DFT results

Calculations on Ca2Cu3O6 (calcium copper oxide) [No. 10] with PBEsol yield a calculated VBM–CBM gap of 0.00 eV.